Computed values

PdSe2Sn6 in P-62m
functional: r2SCAN
ρ: 7.039 g/cm3
average nearest-neighbor distance ⟨d_NN⟩: 2.919 Å
unit cell dimension a: 7.877 Å
cell parameter along the c axis: 4.288 Å
mean first-shell distance ⟨R⟩ for the Sn site: 3.311 Å

Mn2B in Fddd, +3.6% shear strain between [001] and [100]
functional: PBEsol
mean density of states in a window of roughly ±0.4 eV centred on E_F: 0.970 states/eV per atom
strain energy per atom: 6.008 meV per atom
shear stress: 6.286 GPa

beta-Li3PO4 in Pmn21, -3% uniaxial strain along [100], other dimensions held
functional: HSE06
computed minimum direct band gap: 8.088 eV
observed: unstrained Li3PO4 (γ, Pnma): band gap 8.0 eV (single crystal)

AlAs6Ga6Sb in R3m
functional: PBEsol
formation energy per atom: -0.28 eV atom⁻¹